Calculated properties

Formula; Symmetry; Case; Theory; Cell volume per atom [Å³/atom]
CoIrSi2; P2_1, monoclinic; -; DFT-PBE; 12.3
ScVW; Imma, orthorhombic; -; DFT-PBE; 17.7
SnSi3O8; C2/m; -3% biaxial strain in the (010) plane; DFT-PBE; 8.7
CoCuFe2; I4/mmm, tetragonal; -; EAM (force field); 11.7